Calculated properties

## InMnVF6 [P312, #149], uniaxial strain ε = -3.6% along [11-20]
HSE06 results
computed band gap: 3.1 eV

## HfNb2P [Cmcm, #63], under an applied pressure of 20 GPa
HSEsol results
computed band gap: 0.0 eV